formula & space group & system & method & result \\
\hline
tetragonal Al$_{3}$P$_{2}$As & No. 119 & - & MACE-MPA-0 (machine-learned potential) & frequency of the lowest Γ-point optical mode (negative values denote imaginary frequencies) 116.1 cm^-1 \\
antifluorite Li$_{2}$Se & - & - & SevenNet-l3i5 (machine-learned potential) & frequency of the lowest Γ-point optical mode (negative values denote imaginary frequencies) 256.3 cm^-1 \\
tetragonal RhNi$_{3}$CuAl$_{5}$ & No. 99 & - & SevenNet-0 (machine-learned potential) & frequency of the lowest Γ-point optical mode (negative values denote imaginary frequencies) 51.91 cm^-1 \\
1T-SnSe2 & P-3m1 & +0.75% uniaxial strain along [11-20] & PBE+D3(BJ) & frequency of the lowest Γ-point optical mode (negative values denote imaginary frequencies) 123.3 cm^-1 \\
rhombohedral RhNi$_{4}$ & No. 166 & - & PET-OMat-S (machine-learned potential) & frequency of the lowest Γ-point optical mode (negative values denote imaginary frequencies) 82.20 cm^-1 \\
monoclinic NiNbO$_{4}$ & No. 13 & - & CHGNet 0.3.0 (machine-learned potential) & frequency of the lowest Γ-point optical mode (negative values denote imaginary frequencies) 118.0 cm^-1 \\
tetragonal ordered Hf$_{0.5}$Zr$_{0.5}$O$_{2}$ & No. 115 & - & PBE+U & frequency of the lowest Γ-point optical mode (negative values denote imaginary frequencies) 49.98 cm^-1 \\
hexagonal Nb$_{3}$TiN$_{4}$ & No. 187 & - & PET-OMat-S (machine-learned potential) & frequency of the lowest Γ-point optical mode (negative values denote imaginary frequencies) 125.9 cm^-1 \\
InGaP2 & P3m1 & +5.4% shear strain between [1-100] and [11-20] & GFN1-xTB (tight binding) & frequency of the lowest Γ-point optical mode (negative values denote imaginary frequencies) 52.97 cm^-1 \\
hexagonal Pt$_{2}$NiCu & No. 187 & - & SevenNet-0 (machine-learned potential) & frequency of the lowest Γ-point optical mode (negative values denote imaginary frequencies) 47.81 cm^-1 \\
rhombohedral FeBr$_{3}$ & No. 148 & (0001) plane strained biaxially by +2.4%, remaining dimensions unchanged & rVV10 & frequency of the lowest Γ-point optical mode (negative values denote imaginary frequencies) -57.05 cm^-1 \\
HfCu2Al & P4mm & - & r2SCAN meta-GGA & frequency of the lowest Γ-point optical mode (negative values denote imaginary frequencies) 124.1 cm^-1 \\
trigonal HgAs$_{2}$O$_{6}$ & No. 162 & - & DFT (PBEsol) & frequency of the lowest Γ-point optical mode (negative values denote imaginary frequencies) 98.17 cm^-1; direction-averaged optical dielectric constant 5.008; directionally averaged long-wavelength refractive index 2.238 \\
YScN2 & P4/mmm & -1.5% uniaxial strain along [100] & PET-OMat-S (machine-learned potential) & frequency of the lowest Γ-point optical mode (negative values denote imaginary frequencies) -140.3 cm^-1 \\
Sc2InB2N5 & Immm & - & PET-MAD-S 1.6 (machine-learned potential) & frequency of the lowest Γ-point optical mode (negative values denote imaginary frequencies) -614.1 cm^-1 \\
monoclinic PbSiGe$_{2}$ & No. 3 & - & PET-OMat-S (machine-learned potential) & frequency of the lowest Γ-point optical mode (negative values denote imaginary frequencies) 26.92 cm^-1 \\
rhombohedral Bi$_{4}$Te$_{2}$Se & No. 166 & uniaxial ε_[1$\bar{1}$00] = +1.6%, ε$_{⊥}$ = 0 & PET-OMAD-S+D3(BJ) (machine-learned potential) & frequency of the lowest Γ-point optical mode (negative values denote imaginary frequencies) 34.00 cm^-1 \\
hexagonal TiGeC$_{2}$ & No. 186 & (0001) biaxial strain, ε = -0.8% & PET-OMat-S+D3(BJ) (machine-learned potential) & frequency of the lowest Γ-point optical mode (negative values denote imaginary frequencies) 74.84 cm^-1 \\
K3Ta2NbO9 & P4/mmm & - & MACE-MPA-0 (machine-learned potential) & frequency of the lowest Γ-point optical mode (negative values denote imaginary frequencies) -173.6 cm^-1 \\
tetragonal Au$_{6}$InSn & No. 123 & - & MACE-MPA-0 (machine-learned potential) & frequency of the lowest Γ-point optical mode (negative values denote imaginary frequencies) 27.58 cm^-1 \\
Na2TaNbO6 & Fm-3m & - & MACE-MPA-0 (machine-learned potential) & frequency of the lowest Γ-point optical mode (negative values denote imaginary frequencies) -116.8 cm^-1 \\
Mg3ZnS3Se & Pmm2 & -1% biaxial strain in the (001) plane & DFT (PBEsol) & frequency of the lowest Γ-point optical mode (negative values denote imaginary frequencies) 57.28 cm^-1; direction-averaged optical dielectric constant 4.737; directionally averaged long-wavelength refractive index 2.176 \\
tetragonal InScAl$_{2}$O$_{6}$ & No. 121 & - & DFT (PBEsol) & frequency of the lowest Γ-point optical mode (negative values denote imaginary frequencies) -287.6 cm^-1 \\
hexagonal Y$_{2}$ScAlO$_{6}$ & No. 187 & (0001) biaxial strain, ε = -0.5% & MACE-MPA-0 (machine-learned potential) & frequency of the lowest Γ-point optical mode (negative values denote imaginary frequencies) 99.80 cm^-1 \\